Simulation summary

amorphous-phase InGaZnO₄, O atom (bonded to 1 In, 1 Ga and 1 Zn at 1.95 to 2.03 Å), quenched structure 2, no defects
functional: r²SCAN with semicore states
remark: such values missed their lab check; a learned potential made the glass; the sign means little, as η is near 1
oxygen-17 quadrupolar coupling C_Q: -4.81 MHz